First-principles data

Within DD-r2SCAN, the point defect Br(O) in m-HfO2 (O site with 3 Hf ligands, mean bond length 2.08 Å, net spin moment 0 μB when the charge is +1 and 1 μB when it is 0) (remark: from an extrapolated curve; such barriers missed their lab check, and real ones can be far lower) is found to have a classical capture barrier from the configuration-coordinate curves (electron capture at charge +1) of 0.00 eV and a Marcus capture barrier (electron capture at charge +1) of 0.00 eV.